r²SCAN-D4//ωB97X-D3(BJ) predicts that the gas-phase dissociation GaMe2Ph → GaMePh + CH3 (remark: not checked against measurements) has a bond dissociation energy at 0 K of 3.03 eV.